## Ru(0001) with one hcp-bound O atom per four top-layer Ru atoms (2×2 periodicity), surface Ru atom (bonded to O and 9 Ru, and to Cl of the adsorbate; 1.1 Å below the adsorbate-free surface's top heavy atom; one of 4 alike) beside reacted Si(nPr)Cl3 (split into C3H7ClSi (on O and Ru) and 2 × Cl (on Ru)), adsorbed at an areal density of 0.99/nm²
RPBE ΔSCF on r²SCAN+rVV10 geometries results
remark: its lab check passed, but had no case like this; other products may be lower
Fermi-referenced Ru 3d5/2 XPS binding energy calibrated to a single measured peak: 280.08 eV
Ru 3d5/2 binding energy shift relative to the substrate peak: 0.09 eV

## bare (110) face of RuAl, surface Ru atom (bonded to H, 6 Al and 4 Ru, and to C and Hf of the adsorbate; 0.2 Å above the adsorbate-free surface's top heavy atom) beside reacted HfCp(NMe2)3 (split into C11H22HfN3 (on Al and Ru) and H (on Ru)), adsorbed at an areal density of 1.00/nm²
PBEsol ΔSCF on r²SCAN+rVV10 geometries results
remark: its lab check passed, but had no case like this; its calibration, in a metal, may not carry over; other products may be lower
Fermi-referenced Ru 3d5/2 XPS binding energy calibrated to a single measured peak: 279.33 eV